First-principles data

CCOH(a) → CCO(a) + H(a) on the Cu(111) facet
functional: r2SCAN+rVV10//rev-vdW-DF2
remark: not checked against measurements
reaction energy (each species adsorbed separately): -1.11 eV

hydroxylated m-ZrO2(-111) surface (4.5 bridging OH/nm²), reaction OH* + BuSH → SBu* + H2O (BuSH = butanethiol), supercell area of 1.33 nm²
functional: ωB97M-V//r2SCAN+rVV10
remark: not checked against measurements
reaction energy (from the separated reactants to the adsorbed products): -1.25 eV
reaction energy (from the separated reactants to the separated products): -0.18 eV
desorption energy of the gaseous product: 1.07 eV

fragmentation of surface-bound MoO(NH2)Cl into surface-bound MoOCl and NH2 on the (001) face of beta-Mo2N terminated by molybdenum and nitrogen
functional: RPBE//rev-vdW-DF2
remark: this method puts whole depositions too far uphill
reaction energy (each species adsorbed separately): 0.03 eV

N(CH3)3 transfer from adsorbed AlH3(N(CH3)3) to the Ru(0001) surface (leaving adsorbed AlH3)
functional: optB88-vdW//rev-vdW-DF2
remark: this method puts whole depositions too far uphill
reaction energy (each species adsorbed separately): 0.52 eV

surface reaction CH3OH* + O* ⟶ CH3O* + OH* on the Mo(111) slab
functional: RPBE//rev-vdW-DF2
remark: not checked against measurements
reaction energy (each species adsorbed separately): -0.53 eV

reaction Ti(NH3)CpCl2* → Ti(NH2)CpCl2* + H* on N/Ti-terminated TiN(100)
functional: rev-vdW-DF2
remark: this method puts whole depositions too far uphill
reaction energy (each species adsorbed separately): -0.54 eV

β-Si3N4(0001) with 6.0 OH and 6.0 NH per nm², reaction N-H* + Mo(NMe2)4 → N-Mo(NMe2)3* + HNMe2 (Mo(NMe2)4 = tetrakis(dimethylamido)molybdenum), 1.50 nm² cell
functional: optB88-vdW//r2SCAN+rVV10
remark: not checked against measurements; other bonds change too; the product isn't quite the equation's; the slab has a lower form
reaction energy (from the separated reactants to the separated products): -0.18 eV

otherwise hydrogen-covered silicon (001)-(2×1) surface, reaction SiH2CH3* → SiH* + CH4(g) (elimination from an adsorbed fragment; the group's CH3 leaves with one of its own H atoms) at the two atoms of one dimer (Si-SiH2CH3 and Si-H), surface supercell of 2.36 nm²
functional: ωB97M-V//r2SCAN+rVV10
remark: not checked against measurements
reaction energy (to the separated products): 1.85 eV
reaction energy (to the adsorbed products, before desorption): 1.70 eV
desorption energy of the gaseous product: 0.15 eV

clean NiO(100) surface, etch step Br2(g) → 2 Br (each on 1 Ni) (Br2 breaking its Br-Br bond), cell area 1.38 nm²
functional: HSE06-D3(BJ)//r2SCAN+rVV10
remark: not checked against measurements; a structure isn't fully relaxed; no Hubbard U
reaction energy (from the separated reactants to the product): -0.56 eV

SiH3SiH2(a) → SiH3(a) + SiH2(a) on the tungsten (110) surface
functional: r2SCAN+rVV10//rev-vdW-DF2
remark: not checked against measurements; an adsorbate has partly split
reaction energy (each species adsorbed separately): -0.13 eV

bare Pt(111) surface, reaction Mo(C6H6)2 → C12H11Mo* + H* (by C-H scission), supercell area of 1.07 nm²
functional: RPBE//r2SCAN+rVV10
remark: not checked against measurements; its electronic state is in doubt
reaction energy (from the separated reactants to the adsorbed products, with the surface annealed): 0.40 eV

cleavage of chlorine from surface-bound SiHCl2, with SiHCl and Cl both staying adsorbed, on NiSi2(111) terminated by silicon
functional: RPBE//rev-vdW-DF2
remark: not checked against measurements
reaction energy (each species adsorbed separately): -0.05 eV

Si0.5Ge0.5(100)-(2×1), with one Cl on each dimer atom, etch step (*Si)SiCl3 → *SiCl + SiCl2(g) (SiCl2 leaving; once the site has reacted with 2 HCl), cell area 1.22 nm²
functional: r2SCAN+rVV10
remark: not checked against measurements; includes the strain of a crowded layer; one random arrangement of the alloy
reaction energy (to the adsorbed products, before desorption): 1.13 eV

amorphous Al2O3 with 7.2 OH per nm², reaction SiCl4 → SiCl3* + Cl*, 1.11 nm² cell
functional: r2SCAN+rVV10
remark: not checked against measurements; a product has no bond to the surface, and might desorb; one patch of a glass that a learned potential made; other bonds change too; the slab has a lower form
reaction energy (from the separated reactants to the adsorbed products, with the surface annealed): -1.20 eV

hydroxylated bixbyite In2O3(111) (3.4 bridging OH nm⁻²), reaction OH* + MeSO3H → O3SMe* + H2O (surface group's replacement), surface supercell of 1.78 nm²
functional: r2SCAN+rVV10
remark: not checked against measurements; the product isn't quite the equation's
reaction energy (from the separated reactants to the separated products): -1.54 eV
reaction energy (from the separated reactants to the adsorbed products, before desorption): -2.59 eV
desorption energy of the gaseous product: 1.05 eV

the reaction Ir(cod)* → Ir* + cod* on Al/Ir-terminated IrAl(110), cod: 1,5-cyclooctadiene
functional: r2SCAN+rVV10//rev-vdW-DF2
remark: this method puts whole depositions too far uphill
reaction energy (each species adsorbed separately): 1.27 eV

NH3* dissociation to NH2* + H* on CH2CHCH2/Rh(111) with 3.0 CH2CHCH2 species/nm², A = 1.01 nm²
functional: r2SCAN+rVV10//rev-vdW-DF2
remark: not checked against measurements; the slab's lower magnetic state isn't used
reaction energy (each species adsorbed separately): -0.06 eV

the reaction Si2* → 2 Si* on Si-terminated TaSi2(10-12)
functional: rev-vdW-DF2
remark: not checked against measurements; the surface itself rearranges
reaction energy (each species adsorbed separately): 0.32 eV

OH-terminated amorphous SiO2 (4.1 OH nm⁻²), reaction [C2H2N3]* + Ru(EtCp)2 → EtCp* + [C2H2N3]Ru(EtCp) (Ru(EtCp)2 = bis(ethylcyclopentadienyl)ruthenium) at a full inhibitor layer of 1,2,4-triazole (bound by triazole + OH* → C2H2N3* + H2O; 3.4 per nm²), less one molecule per cell,, supercell area of 1.45 nm²
functional: HSE06-D3(BJ)//r2SCAN+rVV10
remark: not checked against measurements; one patch of a glass that a learned potential made; the slab has a lower form
reaction energy (from the separated reactants to the separated products): 2.60 eV

reaction Al(CH3CH(CH2)CH3)3Cl* + TiCpCl2* → Al(CH3CH(CH2)CH3)2Cl* + Ti(CH3CH(CH2)CH3)CpCl2* on Al-terminated Al3Ti(110)
functional: r2SCAN+rVV10//rev-vdW-DF2
remark: this method puts whole depositions too far uphill; may include the slab's own magnetism
reaction energy (each species adsorbed separately): 0.55 eV

OH-terminated amorphous Ta2O5 (4.7 OH nm⁻²), reaction Ru(acac)3 → Ru(acac)2* + acac* (Ru(acac)3 = tris(acetylacetonato)ruthenium), supercell area of 1.27 nm²
functional: optB88-vdW//r2SCAN+rVV10
remark: not checked against measurements; one patch of a glass that a learned potential made; other bonds change too; the slab has a lower form
reaction energy (from the separated reactants to the adsorbed products, with the surface annealed): -0.21 eV

clean Si(001)-2×1 at an in-plane strain of −1.5%, reaction Te (adatom) + Si (top layer) → Te (top layer) + Si (adatom) (an adatom's exchange into the top layer), surface supercell of 2.29 nm²
functional: HSE06-D3(BJ)//r2SCAN+rVV10
remark: not checked against measurements
reaction energy: 0.76 eV

reaction P2* → 2 P* on Al-terminated θ-CuAl2(001)
functional: optB88-vdW//rev-vdW-DF2
remark: not checked against measurements; the surface itself rearranges
reaction energy (each species adsorbed separately): -1.21 eV

the reaction SiH2* → SiH* + H* on Ni/Si-terminated NiSi(010) (axes b < a < c)
functional: r2SCAN+rVV10//rev-vdW-DF2
remark: not checked against measurements
reaction energy (each species adsorbed separately): -0.13 eV

the reaction SiI3* → SiI2* + I* on Si-terminated tetragonal WSi2(112)
functional: rev-vdW-DF2
remark: not checked against measurements; a pose with a barely broken bond is lower
reaction energy (each species adsorbed separately): -0.57 eV

elementary step SiH3* → SiH2* + H* on Si-terminated MoSi2(10-11) (hexagonal phase)
functional: r2SCAN+rVV10//rev-vdW-DF2
remark: not checked against measurements
reaction energy (each species adsorbed separately): -0.49 eV

SiF_ads → F_ads + Si_ads on the (211) surface of iridium
functional: RPBE//rev-vdW-DF2
remark: not checked against measurements
reaction energy (each species adsorbed separately): 1.28 eV

otherwise hydrogen-covered germanium (001)-(2×1) surface, reaction SiH2(g) → SiH2* (addition to dangling bonds; the Si atom bridges the two sites) at the two atoms of one dimer (bare Ge and bare Ge), surface supercell of 2.56 nm²
functional: RPBE//r2SCAN+rVV10
remark: not checked against measurements; a structure isn't fully relaxed
reaction energy (from the separated reactants to the product): -2.44 eV

the reaction SiF3* → SiF2* + F* on Si-terminated Mo3Si(110)
functional: r2SCAN+rVV10//rev-vdW-DF2
remark: not checked against measurements
reaction energy (each species adsorbed separately): 0.41 eV

a-MoO3 surface (4.1 OH nm⁻²) representing the native oxide of molybdenum, reaction O-H* + Mo(cht)(CO)3 → O-Mo(CO)3(cht·H)* (Mo(cht)(CO)3 = tricarbonyl(cycloheptatriene)molybdenum), supercell area of 1.46 nm²
functional: HSE06-D3(BJ)//r2SCAN+rVV10
remark: not checked against measurements; one patch of a glass that a learned potential made
reaction energy (from the separated reactants to the adsorbed products, with the surface annealed): -0.92 eV

reaction Ru(Cp)* → Ru* + (Cp)* on Al-terminated RuAl(100)
functional: r2SCAN+rVV10//rev-vdW-DF2
remark: this method puts whole depositions too far uphill
reaction energy (each species adsorbed separately): 1.77 eV

reaction tmm* → CH2C(CH)CH2* + H* on Ru/Si-terminated CsCl-type RuSi(110), tmm: trimethylenemethane
functional: RPBE//rev-vdW-DF2
remark: not checked against measurements
reaction energy (each species adsorbed separately): 0.73 eV